tetragonal Ca₂Cu₄Zn₃Al (P-4m2) was studied in WC, where its density of states within about 0.4 eV of the Fermi level equals 0.437 states/eV per atom.
Within r²SCAN+rVV10, the orthorhombic Cd₂SeTe(100) surface (Pmn2₁) (thickness t = 4.5 Å) is found to have an ionization energy of 5.82 eV.
A (100)-oriented slab of Fe₂Co₃Ni₂ (~8 Å thick, indexed on the ordered crystal's axes) was studied in HSEsol, where its magnetic moment equals 1.92 μB per atom.
The point defect v_Cs⁰ in orthorhombic Cs₂AuAs (Cmcm) (cell size N_atoms = 32) was studied in DFT (PBEsol) (remark: doubtful: the moment doesn't fit the electron count, so bands are partly filled on this k-mesh), where its net spin moment of the cell equals 0.582 μB and its largest spin moment on one atom equals 0.050 μB.
orthorhombic Co₂Pd₂Ni₃ (Imm2) was studied in r2SCAN meta-GGA, where its density of states within about 0.2 eV of the Fermi level equals 0.883 states/eV per atom, its spin polarisation near the Fermi level equals -70.74 % and its largest spin moment on one atom equals 2.138 μB.
Within GAM, the tetragonal Fe₄Pd₅(110) surface (I4/mmm) (thickness t = 11.3 Å) is found to have a density of states within about 0.2 eV of the Fermi level of 0.965 states/eV per atom, a spin polarisation near the Fermi level of -73.26 % and a largest spin moment on one atom of 3.264 μB.
Within r²SCAN+rVV10, the point defect Zn_Ni in cubic strontium nickelate (site fraction 1/8) is found to have a substitution energy of -0.09 eV.
Within r2SCAN meta-GGA, the trigonal InSnSb(11-20) surface (P3m1) (thickness t = 10.7 Å) is found to have a mean distance to the nearest neighbour of 2.952 Å, a distance between the film's outermost nuclei of 8.959 Å and a shortest distance between two atoms of 2.892 Å.
monoclinic BaAu₂Al₃ (C2/m) was studied in DFT (PBEsol), where its formation energy equals -0.53 eV per atom.
Within GAM, the point defect Pd_Sn⁰ (5-fold site) in tetragonal Ba₂ScPd₄Sn₃ (P-4m2) (30-atom simulation cell, with respect to the elemental phases) (remark: doubtful: it includes the strain energy of another functional's geometry) is found to have a formation energy of 0.57 eV.
Within DFT (PBEsol), the (110) surface of TaMo8 (I4/mmm) (20.0 Å film) is found to have a density of states within about 0.2 eV of the Fermi level of 0.671 states/eV per atom.
monoclinic Al₆AsSb₅ (Cm) was studied in HSE06 hybrid DFT, where its theoretical widest gap near the Fermi level equals 1.526 eV and its theoretical gap between filled and empty levels equals 1.526 eV.